Cu₃ZnAl₂ (Imma) was studied in DFT (PBEsol), where its electronic density of states near the Fermi level (within about 0.4 eV) equals 0.195 states/eV per atom. Within DFT (r2SCAN), LaOs4As12 (Im-3) (at 9 GPa) is found to have an electronic density of states near the Fermi level (within about 0.4 eV) of 0.513 states/eV per atom. Within DFT (PBEsol), Fe₂Ir₅Si (Pbam) (remark: not the ground state) is found to have an electronic density of states near the Fermi level (within about 0.4 eV) of 1.122 states/eV per atom, a spin polarization near the Fermi level of -3.79 %, a Voigt–Reuss–Hill shear modulus of 121.3 GPa, a Young's modulus E in the Hill approximation of 314.3 GPa, a maximum local spin moment of 2.662 Bohr magnetons and a Poisson's ratio (Hill) of 0.296. Ti₃MoCo₂Si₂Ge (Imm2) was studied in HSE12, where its electronic density of states near the Fermi level (within about 0.4 eV) equals 0.295 states/eV per atom. Within DFT (PBEsol), thiospinel CuRh₂S₄ is found to have an electronic density of states near the Fermi level (within about 0.4 eV) of 0.496 states/eV per atom. ZrW₄Se₁₀ (P3̄m1) was studied in r2SCAN+rVV10, where its electronic density of states near the Fermi level (within about 0.4 eV) equals 0.413 states/eV per atom. MnRu₂Li (R3̄m) was studied in DFT (PBEsol), where its electronic density of states near the Fermi level (within about 0.4 eV) equals 1.034 states/eV per atom and its maximum local spin moment equals 1.447 Bohr magnetons. Within DFT (PBEsol), VCrN (P3̄1m) is found to have an electronic density of states near the Fermi level (within about 0.4 eV) of 0.893 states/eV per atom. Al2W2O7 (C2/m) (at 10 GPa) was studied in optB88-vdW, where its electronic density of states near the Fermi level (within about 0.4 eV) equals 0.088 states/eV per atom. WSiO₄ (Pmmm) (Pmm2 order with 50% unlike pairs) was studied in LAK, where its electronic density of states near the Fermi level (within about 0.4 eV) equals 0.287 states/eV per atom. ZrNbSe₃Te (Pm) (-3% biaxial strain in the (001) plane) was studied in HSE12s, where its electronic density of states near the Fermi level (within about 0.4 eV) equals 0.389 states/eV per atom. Within DFT (r2SCAN), Ru₄NiCu₃Al₈ (Amm2) (+1% biaxial strain in the (010) plane, other dimensions held) is found to have an electronic density of states near the Fermi level (within about 0.4 eV) of 0.323 states/eV per atom, an energy relative to the unstrained structure of 3.132 meV per atom and a mean in-plane normal stress in the tension-positive convention of 3.897 GPa. Ni8AgAu3 (P-6m2) (on the lattice of Ni8AgIn3) was studied in HLE17, where its electronic density of states near the Fermi level (within about 0.4 eV) equals 1.356 states/eV per atom, its spin polarization near the Fermi level equals -73.38 % and its maximum local spin moment equals 0.500 Bohr magnetons. Within DFT (PBEsol), Ta₂Co₂GeSi (Pmc2₁) is found to have an electronic density of states near the Fermi level (within about 0.4 eV) of 0.492 states/eV per atom. FeCoB2 (P21/m) (P21/m order with 60% unlike pairs) was studied in DFT (r2SCAN), where its electronic density of states near the Fermi level (within about 0.4 eV) equals 0.486 states/eV per atom, its spin polarization near the Fermi level equals -25.63 % and its maximum local spin moment equals 1.202 Bohr magnetons. Within vdW-DF-C09, PdFeCoNi (Pmmm) (at 3 GPa) (remark: doubtful: the run may have ended in a false, metastable or unconverged electronic or spin state) is found to have an electronic density of states near the Fermi level (within about 0.4 eV) of 1.360 states/eV per atom, a spin polarization near the Fermi level of -25.97 % and a maximum local spin moment of 2.787 Bohr magnetons. Mo₃Co₄Ni₅ (P4/mmm) (on the lattice of Fe3Co4Ni5) was studied in vdW-DF2, where its electronic density of states near the Fermi level (within about 0.4 eV) equals 1.202 states/eV per atom. Ti₃GeN₂ (P6₃/mmc) was studied in SOGGA11, where its electronic density of states near the Fermi level (within about 0.4 eV) equals 0.522 states/eV per atom. NiPd7B4 (Cm) (-0.8% uniaxial strain along [001]) was studied in DFT (PBEsol), where its electronic density of states near the Fermi level (within about 0.4 eV) equals 0.285 states/eV per atom, its energy relative to the unstrained structure equals 0.531 meV per atom and its σ (uniaxial, tension positive) equals -1.708 GPa. PbSi₅C₃Ge₃ (P3m1) was studied in rSCAN, where its electronic density of states near the Fermi level (within about 0.4 eV) equals 0.192 states/eV per atom. Within OFR2, Ge3Bi2Se6 (R3m) is found to have an electronic density of states near the Fermi level (within about 0.4 eV) of 0.187 states/eV per atom. Hf2CrSi2 (C2/m) (spins ferromagnetic) was studied in MS1, where its electronic density of states near the Fermi level (within about 0.4 eV) equals 0.531 states/eV per atom, its spin polarization near the Fermi level equals -3.24 % and its maximum local spin moment equals 1.735 Bohr magnetons. Fe12Co3Ni (Pm-3m) was studied in SOGGA, where its electronic density of states near the Fermi level (within about 0.4 eV) equals 0.821 states/eV per atom, its spin polarization near the Fermi level equals -12.92 % and its maximum local spin moment equals 2.559 Bohr magnetons. Hg5CrNi2O8 (P4/mmm) was studied in DFT (r2SCAN), where its electronic density of states near the Fermi level (within about 0.4 eV) equals 0.150 states/eV per atom, its spin polarization near the Fermi level equals -12.25 % and its maximum local spin moment equals 2.545 Bohr magnetons. Within DFT (PBEsol), Au₆In₅ (C2/m) (-4.5% uniaxial strain along [100]) is found to have an electronic density of states near the Fermi level (within about 0.4 eV) of 0.329 states/eV per atom, an energy relative to the unstrained structure of 9.771 meV per atom and a σ (uniaxial, tension positive) of -3.520 GPa. Mn3Se4 (Fd-3m) was studied in optPBE-vdW (remark: not the ground state), where its electronic density of states near the Fermi level (within about 0.4 eV) equals 0.670 states/eV per atom, its spin polarization near the Fermi level equals 24.51 % and its maximum local spin moment equals 4.140 Bohr magnetons. Within DFT (PBEsol), VCo₄Ga₃ (Cmcm) (at 5 GPa) is found to have an electronic density of states near the Fermi level (within about 0.4 eV) of 0.744 states/eV per atom, a spin polarization near the Fermi level of 28.64 % and a maximum local spin moment of 0.532 Bohr magnetons. NbFe₆Ge₄Si₂ (P6/mmm) was studied in HSE12s (remark: doubtful: this method may have relaxed the cell to another structure than the given one), where its electronic density of states near the Fermi level (within about 0.4 eV) equals 0.284 states/eV per atom and its maximum local spin moment equals 3.227 Bohr magnetons. Within r2SCAN+rVV10, Co₂Cu₂In₂BiSb (P1) is found to have an electronic density of states near the Fermi level (within about 0.4 eV) of 0.548 states/eV per atom. Within DFT (PBEsol), Cu3Pb (R-3m) is found to have an electronic density of states near the Fermi level (within about 0.4 eV) of 0.308 states/eV per atom and a relative energy vs. the Pmmn polymorph of -32.19 meV per atom. PbSn4HgSe6 (P2/m) (+1% biaxial strain in the (010) plane) was studied in hybrid DFT (HSE06), where its electronic density of states near the Fermi level (within about 0.4 eV) equals 0.133 states/eV per atom. Ta₃Nb₂Fe (Cmmm) (spins alternating (010) planes) was studied in DFT (PBEsol), where its electronic density of states near the Fermi level (within about 0.4 eV) equals 0.942 states/eV per atom, its maximum local spin moment equals 0.526 Bohr magnetons and its total energy with respect to the ferromagnetically initialised solution equals -5.65 meV per Fe atom.